Simulation summary

- KNaAgPS4 (I-4), gap: HSE06, wavelength: 1064, thickness: 500: r2SCAN with independent particles and HSE06's gap, at 1064 nm refractive index at 1064 nm (for photon energies below the direct gap) 2.12, double refraction at 1064 nm (if that is longer than the direct-gap wavelength) 0.083